{"compound": "zinc-blende InSb", "space_group": "F-43m", "system": "(110) surface, 6.9 Å film", "method": "HSE06", "IP [eV]": 4.94, "lab value": "ionisation energy = 4.77 eV (single crystal, (110) face, 300 K, p-type, 5e14 cm-3, photoelectric emission)"}
{"compound": "alpha-lead dioxide", "space_group": "Pbcn", "system": "(100) facet, 10.1 Å film", "method": "PBE", "IP [eV]": 7.78}
{"compound": "phosphorus", "system": "Sb_P in a sheet, 3.12% Sb", "method": "LDA", "remark": "doubtful", "IP [eV]": 6.28}
{"compound": "ordered In0.5Al0.5P0.5Sb0.5", "space_group": "R3m", "system": "(11-20) facet, 4.2 Å film", "method": "PBEsol", "IP [eV]": 5.38}
{"compound": "rock-salt lead telluride", "space_group": "Fm-3m", "system": "(001) facet, 9.8 Å film", "method": "r2SCAN+rVV10", "IP [eV]": 4.78, "lab value": "PbTe (Fm-3m): ionisation energy = 4.9 eV (photoemission threshold)"}
{"compound": "PtPBr", "space_group": "P3m1", "system": "sheet, 2 layers", "method": "PBE+D3(BJ)", "remark": "doubtful", "IP [eV]": 5.41}
{"compound": "tetragonal scheelite bismuth vanadate", "system": "(001) facet, 8.7 Å film", "method": "HSE03", "IP [eV]": 7.87}
{"compound": "boron nitride", "space_group": "Fmm2", "system": "2D sheet, 4 layers", "method": "rev-vdW-DF2", "IP [eV]": 5.86}
{"compound": "titanium dioxide", "space_group": "P6222", "system": "(10-11) facet, 3.9 Å film", "method": "PBEsol", "IP [eV]": 7.47, "lab value": "TiO2 (phase not stated): ionisation energy = 7.3 eV"}
{"compound": "Cd3SeTe2", "space_group": "Imm2", "system": "(010) surface, 6.7 Å film", "method": "HSE06@PBE", "IP [eV]": 5.89}
{"compound": "ordered Ga0.5Al0.5N", "space_group": "R3m", "system": "(11-20) facet, 9.4 Å film", "method": "r2SCAN+rVV10", "IP [eV]": 5.95}
{"compound": "InAlS3", "space_group": "Cm", "system": "2D sheet, 3 layers", "method": "PBE+D3(BJ)", "remark": "doubtful", "IP [eV]": 6.51}
{"compound": "In5NP3As", "space_group": "Imm2", "system": "(010) surface, 4.1 Å film", "method": "PBEsol", "IP [eV]": 4.96}
{"compound": "4H-SiC", "space_group": "P63mc", "system": "(10-10) surface, 5.3 Å film, hydrogen-capped", "method": "PBEsol", "IP [eV]": 5.08}
{"compound": "GeP", "system": "sheet", "method": "PBEsol", "IP [eV]": 5.68}
{"compound": "PbSnSSe", "space_group": "R3m", "system": "(11-20) facet, 6.4 Å film", "method": "PBE", "IP [eV]": 4.39}
{"compound": "ordered Ga0.4Al0.6As", "system": "(100) slab, about 8 Å thick ({110} on the underlying cubic axes), with P for the outermost As", "method": "vdW-DF", "IP [eV]": 5.44}
{"compound": "ZnInAlO4", "space_group": "R3m", "system": "(11-20) facet, 4.9 Å film", "method": "PBE", "IP [eV]": 5.71}
{"compound": "Al3P2As", "space_group": "P3m1", "system": "(11-20) facet, 7.8 Å film", "method": "PBE", "IP [eV]": 5.60}
{"compound": "β-cesium chloride", "system": "(001) facet, 3.4 Å film", "method": "HSE06@PBE", "IP [eV]": 6.66, "lab value": "CsCl (Pm-3m): ionisation energy = 7.71 eV (photoelectric threshold)"}
{"compound": "Mg2PCl", "space_group": "P-6m2", "system": "(11-20) surface, 9.0 Å film", "method": "PBE", "IP [eV]": 5.00}
{"compound": "theta-alumina", "system": "(100) facet, 5.7 Å film", "method": "revPBE+D3(BJ)", "IP [eV]": 6.98}
{"compound": "ordered GaP0.5Sb0.5", "space_group": "P3m1", "system": "(11-20) facet, 6.1 Å film", "method": "PBEsol", "IP [eV]": 5.03}
{"compound": "SnGeSi4", "space_group": "P3m1", "system": "(11-20) facet, 6.1 Å film, hydrogen-capped", "method": "LDA", "IP [eV]": 4.91}
{"compound": "ordered ZnS0.5Se0.5", "space_group": "Cm", "system": "(010) facet, 7.8 Å film", "method": "PBE0@PBE", "IP [eV]": 7.06}
{"compound": "arsenic triselenide", "space_group": "C2/m", "system": "2D sheet, 2 layers", "method": "PBEsol+D3", "IP [eV]": 5.10}
{"compound": "PbSnO2", "space_group": "P4mm", "system": "sheet, 3 layers", "method": "LDA", "remark": "doubtful", "IP [eV]": 5.48}
{"compound": "anatase hafnium oxide", "space_group": "I41/amd", "system": "(100) facet, 6.0 Å film", "method": "PBE", "IP [eV]": 6.45}
{"compound": "rutile-type zirconia", "system": "(001) facet, 8.1 Å film", "method": "HSE06@PBE", "IP [eV]": 6.39}
{"compound": "GeMg2Se3", "space_group": "P-3m1", "system": "(11-20) facet, 3.9 Å film", "method": "HSE06", "IP [eV]": 6.30}
{"compound": "Al5NP4", "space_group": "Imm2", "system": "(100) facet, 7.5 Å film", "method": "PBE+D3(BJ)", "IP [eV]": 5.65}
{"compound": "MgF2", "space_group": "Pa-3", "system": "(001) surface, 5.0 Å film", "method": "PBE", "IP [eV]": 8.29}